First-principles data

## α-Al<sub>2</sub>O<sub>3</sub>, Au<sub>i</sub> center, charge 0, spin 1/2, about C1 symmetry, nucleus: Al with 5 O at 1.77 to 1.99 Å, 2.41 Å from the atom with the most spin
r²SCAN on HSE06 geometries results
remark: this charge is never the stable one; the isotropic part lacks core polarization
isotropic hyperfine parameter a for ²⁷Al: 64.0 MHz
²⁷Al dipolar hyperfine coupling b (A<sub>∥</sub> = a<sub>iso</sub> + 2b): 4.51 MHz

## w-AlN, Cr<sub>Al</sub> center, charge -1, spin 2, about C3v symmetry, nucleus: Al with 4 N at 1.85 to 1.91 Å, 3.08 Å from the atom with the most spin, mean of 3 alike
PBEsol on HSE06 geometries results
remark: the isotropic part lacks core polarization
isotropic hyperfine parameter a for ²⁷Al: 2.91 MHz
²⁷Al dipolar hyperfine coupling b (A<sub>∥</sub> = a<sub>iso</sub> + 2b): 0.63 MHz